Computed values

Formula	Space group	System	Theory	Remark	Result
Pb2ZnSe2Te	P-3m1, #164	-	PET-MAD-S 1.6 (machine-learned potential)	without LO-TO splitting	highest optical phonon frequency at Γ 163 1/cm
MgBePb2P4	I-4, #82	-	PBEsol	-	atomic volume 23.2 Å^3/atom
NbWSe3Te	P3m1	-	PBEsol+SOC	-	calculated energy band gap 0.00 eV
MgMn2Au3	P4/mmm, #123	-	PBEsol+DMFT	not the ground state	max. long-lived d moment (PM state) 3.859 Bohr magnetons; maximum instantaneous local moment of a d shell 3.938 Bohr magnetons
SrSiF6	R-3, #148	-	HSE06+BSE	-	lowest direct exciton binding energy 2.151 eV; refractive index n at 589 nm with electron-hole interaction 1.388
Sr6S5Te	C2/m	on the lattice of Ba6S5Te	HSE06	-	calculated direct band gap 3.355 eV
KSeO2F	P2_1/m, #11	-	HSE06	-	calculated energy band gap 5.19 eV
IrGaS	Pmn2_1, #31	-	PET-OMat-S (machine-learned potential)	-	wavenumber of the lowest-lying optical phonon at the Brillouin zone centre (negative if imaginary) 96.60 1/cm